Computed values

According to r²SCAN, the copper aluminum selenide CuAl5Se8 (F-43m) has an electronic contribution to the dielectric constant from r2SCAN of 7.39.